Computed values

formula, space group, system, theory, remark, formation enthalpy [eV]
BeCu2GeTe4, I-4, "neutral Ge interstitial, 40-atom cell, from the pure elements", AM05, doubtful: it includes the strain energy of another functional's geometry, 1.3
Ag₂Cu₂Al₃, R3m, "neutral Cu vacancy (next to 6 Al and 6 Cu), 28-atom cell, from the pure elements", DFT-PBEsol, -, 0.9
TaWMo₂, Imm2, "neutral W-on-Mo antisite defect (next to 2 Mo, 4 Ta and 2 W), 36-atom cell, from the pure elements", DFT-r2SCAN, -, 0.1
Ca₆Pd₂Ge, P31m, "neutral Ca-on-Pd antisite defect, 27-atom cell, from the pure elements", DFT-HSE06, doubtful: it includes the strain energy of another functional's geometry, 3.5
Cs₂NbSBr₅, I4mm, "neutral Br-on-S antisite defect, 36-atom cell, from the pure elements", DFT-HSE06, doubtful: it includes the strain energy of another functional's geometry, -0.7
ordered Cd₀.₅Hg₀.₅Se₀.₇₅Te₀.₂₅, P3m1, "neutral Hg vacancy (next to 4 Se), 32-atom cell, from the pure elements", DFT (LDA), doubtful: it includes the strain energy of another functional's geometry, 2.6